Simulation summary

## NiFe5 [P2/m]
r2SCAN meta-GGA results
density: 7.933 g/cm3
nearest-neighbor distance averaged over all atoms: 2.445 Å
a-axis lattice constant: 4.625 Å
lattice parameter b: 2.480 Å
c: 6.196 Å
conventional-cell β: 95.54 °

## RbKBaSrI6 [R3]
r2SCAN meta-GGA results
density: 3.555 g/cm3
nearest-neighbor distance averaged over all atoms: 3.369 Å
a-axis lattice constant: 8.877 Å
c: 22.82 Å
avg. distance from K to its 6 NNs: 3.592 Å
avg. distance from Rb to its 6 NNs: 3.705 Å

## monoclinic Tl3InP2Sb2 [C2]
r2SCAN meta-GGA results
density: 6.774 g/cm3
nearest-neighbor distance averaged over all atoms: 2.665 Å
a-axis lattice constant: 14.08 Å
lattice parameter b: 6.349 Å
c: 6.341 Å
conventional-cell β: 116.6 °

## Mg2Bi3As [C2]
HSE06 hybrid DFT results
density: 6.755 g/cm3
nearest-neighbor distance averaged over all atoms: 2.735 Å
a-axis lattice constant: 9.564 Å
lattice parameter b: 9.059 Å
c: 4.969 Å
conventional-cell β: 121.0 °

## Zr4Ti2AgIn [Pm]
r2SCAN meta-GGA results
density: 6.966 g/cm3
nearest-neighbor distance averaged over all atoms: 2.767 Å
a-axis lattice constant: 5.442 Å
lattice parameter b: 5.485 Å
c: 5.457 Å
conventional-cell β: 90.29 °

## CaAg2Cu4 [I4/mmm]
r2SCAN meta-GGA results
density: 7.532 g/cm3
nearest-neighbor distance averaged over all atoms: 2.550 Å
a-axis lattice constant: 6.519 Å
c: 5.292 Å
mean distance d_avg of the 10 nearest atoms from the Ag site: 2.708 Å

## trigonal Sr3N2 [P-3m1]
r2SCAN meta-GGA results
density: 3.818 g/cm3
nearest-neighbor distance averaged over all atoms: 2.554 Å
a-axis lattice constant: 3.889 Å
c: 9.660 Å
average distance from the Sr site to its first coordination shell: 2.652 Å

## rhombohedral AgGeP [R3m]
r2SCAN meta-GGA results
density: 5.287 g/cm3
nearest-neighbor distance averaged over all atoms: 2.363 Å
a-axis lattice constant: 3.576 Å
c: 17.99 Å
mean distance d_avg of the 2 nearest atoms from the Ag site: 2.446 Å

## orthorhombic HgCu2Bi [Pmmn]
r2SCAN meta-GGA results
density: 11.29 g/cm3
nearest-neighbor distance averaged over all atoms: 2.621 Å
a-axis lattice constant: 4.277 Å
lattice parameter b: 5.106 Å
c: 7.228 Å
mean distance d_avg of the 6 nearest atoms from the Hg site: 2.727 Å

## Pd2RhAl3 [P-3m1]
r2SCAN meta-GGA results
density: 7.901 g/cm3
nearest-neighbor distance averaged over all atoms: 2.599 Å
a-axis lattice constant: 4.281 Å
c: 5.254 Å
avg. distance from Rh to its 8 NNs: 2.617 Å
avg. distance from Pd to its 8 NNs: 2.627 Å

## Ti4CN2 [I-4m2]
r2SCAN meta-GGA results
density: 4.992 g/cm3
nearest-neighbor distance averaged over all atoms: 2.073 Å
a-axis lattice constant: 4.236 Å
c: 8.582 Å
average distance from the Ti site to its first coordination shell: 2.114 Å

## tetragonal CaCuGe [P4/nmm]
r2SCAN meta-GGA results
density: 4.905 g/cm3
nearest-neighbor distance averaged over all atoms: 2.671 Å
a-axis lattice constant: 4.203 Å
c: 6.755 Å
mean distance d_avg of the 12 nearest atoms from the Cu site: 2.827 Å